DFT results

Formula, Symmetry, System, Theory, max. power factor/τ (T = 300 K) [×10¹⁰ W/(m K² s)], max. power factor/τ (T = 600 K) [×10¹⁰ W/(m K² s)], max. power factor/τ (T = 900 K) [×10¹⁰ W/(m K² s)]
ZrS3, Cmcm, electrons, HSE06 + SOC, 6.3, 14, 23